First-principles data

[r²SCAN] Ge₄SnSiN₈ [R3m], +0.5% equibiaxial strain in (0001): conduction-band effective mass = 0.42 m0
[GGA-PBE] ScNbO4 [P-4m2] (remark: doubtful): conduction-band effective mass = 0.64 m0
[GGA-PBE] SnSi₂O₆ [C2], with the lattice vectors of Si₂GeO₆: conduction-band effective mass = 0.56 m0
[r²SCAN] ordered Sn₀.₂Si₀.₈C [I-4] (remark: doubtful): conduction-band effective mass = 0.31 m0
[PW91] PbBa₂GeF₁₂ [C2/m], uniaxial [010] strain of -4.5%, laterally clamped: conduction-band effective mass = 1.29 m0
[LDA] Li2LuCl5 [I4/m], -1.5% uniaxial strain along [110] (remark: doubtful): conduction-band effective mass = 1.06 m0
[GGA-PBEsol] AlSc₂InN₄ [P-4m2], under biaxial strain of +1.5% in the (001) plane, other dimensions fixed: conduction-band effective mass = 0.30 m0
[GGA-PBE] Ge₃Si₁₁ [Imm2], external pressure of 1.5 GPa: conduction-band effective mass = 0.29 m0
[GGA-PBEsol] GeTi₃O₈ [C2] (remark: doubtful): conduction-band effective mass = 1.32 m0
[GGA-PBEsol] Ti₂PbSrO₆ [Pmm2] (remark: doubtful): conduction-band effective mass = 0.66 m0
[GGA-PBE] antifluorite K2PtCl6 [Fm-3m]: conduction-band effective mass = 0.75 m0
[PBE+D3] ordered Ge₀.₂Si₀.₈C [P3m1], -0.5% equibiaxial strain in (0001): conduction-band effective mass = 0.34 m0
[rev-vdW-DF2] ordered W₀.₇₅Mo₀.₂₅Te₂ [P-6m2], +2.4% uniaxial strain parallel to [11-20] (remark: doubtful): conduction-band effective mass = 0.49 m0
[PW91] SnHfSr₂O₆ [I4/m]: conduction-band effective mass = 0.38 m0
[r²SCAN] Zn2HfSnO6 [R3], -1.6% biaxial strain in the (10-10) plane: conduction-band effective mass = 0.31 m0
[GLLB-SC] double perovskite WZnBa₂O₆, -1.2% uniaxial strain parallel to [110] (remark: doubtful): conduction-band effective mass = 2.03 m0
[GGA-PBEsol] BiK₂CPO₇ [P2₁/m]: conduction-band effective mass = 1.09 m0
[LAK] SnSc₂MgO₆ [Imm2]: conduction-band effective mass = 0.44 m0
[r²SCAN] tetragonal TiBaO₃ [P4mm], +2.4% equibiaxial strain in (110): conduction-band effective mass = 0.70 m0 [experimental value: TiBaO3 (P4mm): electron mass 6.5 m_e (n-type)]
[LDA+SOC] ordered W₀.₅Mo₀.₅Te₂ [P-6m2]: conduction-band effective mass = 0.45 m0
[GGA-PBE] ScAlSi₂O₇ [C2]: conduction-band effective mass = 1.81 m0
[r²SCAN] ZnCd₃S₃Se [Pm], +1.5% uniaxial strain parallel to [010]: conduction-band effective mass = 0.15 m0
[SCAN] cubic PbRbBr₃, external pressure of 2 GPa: conduction-band effective mass = 0.18 m0
[GGA-PBEsol] Y6ScInN8 [R-3m]: conduction-band effective mass = 0.27 m0
[GGA-PBEsol] AgCuB₂H₈ [P3m1]: conduction-band effective mass = 0.61 m0
[GGA-PBE] Li₇AgO₄ [R-3m] (remark: doubtful): conduction-band effective mass = 0.86 m0
[r²SCAN] AlFeO₃ [R32] (remark: doubtful): conduction-band effective mass = 7.07 m0
[PBE+D3(BJ)] AlGa₂InO₆ [R3], -2.25% uniaxial strain parallel to [1-100]: conduction-band effective mass = 0.26 m0
[r²SCAN] TiZr₂HfO₈ [P-4m2]: conduction-band effective mass = 1.40 m0
[PBE+D3] Ga₃InTeSe₃ [P3m1], under +2.4% shear between [1-100] and [11-20] (remark: doubtful: the gap is so narrow that the bands may be inverted): conduction-band effective mass = 0.06 m0
[GGA-PBEsol] monoclinic HfO₂ [P2₁/c], +2% uniaxial strain parallel to [010]: conduction-band effective mass = 1.12 m0
[GGA-PBE] orthorhombic PbBaO₃, -1.5% uniaxial strain parallel to [100] (remark: doubtful: the gap is so narrow that the bands may be inverted): conduction-band effective mass = 0.56 m0